DFT results

CdZnTe2 in P3m1 by PBE => volume 32.5 Å³ per atom
SnBiSbTe4 in R3m by rev-vdW-DF2 => volume 33.4 Å³ per atom